First-principles data

We ran PBEsol on HSE06 geometries on F on O's site next to Mg on Al's site in θ-Al2O3 (C2/m) (charge +1, spin 1/2, on the O site with 3 Al at a mean 1.83 Å and the Al site with 6 O at a mean 1.93 Å, about C1 symmetry, nucleus: O with 2 Al at 1.83 to 1.98 Å and 1 Mg at 2.10 Å, with the most spin) (remark: HSE06, which gave the structure, may spread the hole too far) and found that its ¹⁷O A_iso is -18.2 MHz, its A_dip(¹⁷O) (A∥ = A_iso + 2A_dip) is -65.8 MHz, its oxygen-17 quadrupole coupling constant (QCC) is -6.02 MHz and its Voronoi atomic spin population ρ is 0.444 electrons. We ran r2SCAN on HSE06 geometries on substitutional strontium on the hafnium site in HZO (HfZrO4) (Pc, monoclinic) (polar orthorhombic phase, Hf and Zr in alternate (001) planes, charge -1, spin 1/2, about C1 symmetry, nucleus: O with 2 Hf at 2.04 to 2.14 Å and 1 Zr at 2.16 Å, 4.56 Å from the atom with the most spin) (remark: this charge is never the stable one; in a test radical the isotropic part was over 25% off the all-electron value) and found that its ¹⁷O A_iso is -4.06 MHz and its A_dip(¹⁷O) (A∥ = A_iso + 2A_dip) is -3.99 MHz. We ran PBEsol on HSE06 geometries on substitutional nickel on the zinc site in B4 zinc oxide (charge 0, spin 1, about Cs symmetry, nucleus: O with 4 Zn at 1.97 to 1.98 Å, 3.18 Å from the atom with the most spin) (remark: rough, as it's sensitive to the k-mesh) and found that its ¹⁷O A_iso is 5.96 MHz and its A_dip(¹⁷O) (A∥ = A_iso + 2A_dip) is -0.25 MHz. When the complex formed by substitutional tin on the hafnium site and substitutional indium on the hafnium site in m-hafnium oxide (charge 0, spin 1/2, about C1 symmetry, nucleus: O with 2 Hf at 2.14 to 2.22 Å and 1 In at 2.22 Å, with the most spin) is calculated with PBEsol on HSE06 geometries (remark: a lower, rearranged state exists), the ¹⁷O A_iso is -18.5 MHz, the A_dip(¹⁷O) (A∥ = A_iso + 2A_dip) is -72.8 MHz, the oxygen-17 quadrupole coupling constant (QCC) is -6.97 MHz and the Voronoi atomic spin population ρ is 0.500 electrons. We ran r2SCAN on HSE06 geometries on the complex formed by a missing lanthanum atom and substitutional hafnium on the lanthanum site in A-lanthanum oxide (charge +1, spin 1/2, about C1 symmetry, nucleus: O with 1 O at 1.33 Å and 5 La at 2.75 to 2.95 Å, 1.33 Å from the atom with the most spin) (remark: a lower, rearranged state exists; in a test radical the isotropic part was over 25% off the all-electron value) and found that its ¹⁷O A_iso is -50.9 MHz and its A_dip(¹⁷O) (A∥ = A_iso + 2A_dip) is -65.9 MHz. We ran DD-PBE0 on HSE06 geometries on substitutional nickel on the zirconium site in baddeleyite (zirconia) (charge 0, spin 1, about C1 symmetry, nucleus: O with 1 Ni at 2.10 Å and 3 Zr at 2.10 to 2.22 Å, 2.1 Å from the atom with the most spin) (remark: a lower, rearranged state exists) and found that its ¹⁷O A_iso is -26.6 MHz, its A_dip(¹⁷O) (A∥ = A_iso + 2A_dip) is -6.29 MHz, its oxygen-17 quadrupole coupling constant (QCC) is -1.93 MHz and its Voronoi atomic spin population ρ is 0.073 electrons. When the complex formed by substitutional titanium on the magnesium site and substitutional nitrogen on the oxygen site in rock-salt magnesium oxide (charge -1, spin 1, about C2 symmetry, nucleus: O with 5 Mg at 2.02 to 2.14 Å and 1 Ti at 2.20 Å, 2.2 Å from the atom with the most spin, mean of 2 alike) is calculated with DD-PBE0 on HSE06 geometries, the ¹⁷O A_iso is 0.63 MHz, the A_dip(¹⁷O) (A∥ = A_iso + 2A_dip) is 1.27 MHz, the oxygen-17 quadrupole coupling constant (QCC) is 0.19 MHz and the Voronoi atomic spin population ρ is 0.046 electrons. When the complex formed by substitutional zinc on the gallium site and substitutional calcium on the gallium site in beta-gallium oxide (charge -1, spin 1/2, on the Ga site with 4 O at a mean 1.84 Å and the Ga site with 6 O at a mean 2.00 Å, about C1 symmetry, nucleus: O with 3 Ga at 1.86 to 1.98 Å, 2.98 Å from the atom with the most spin) is calculated with HSE06 hybrid DFT, the ¹⁷O A_iso is -2.63 MHz, the A_dip(¹⁷O) (A∥ = A_iso + 2A_dip) is -4.36 MHz, the oxygen-17 quadrupole coupling constant (QCC) is 5.60 MHz, the asymmetry of the EFG tensor is 0.12, the Voronoi atomic spin population ρ is 0.022 electrons and the net s-electron spin within the atom's projector augmented-wave sphere is 0.001 electrons.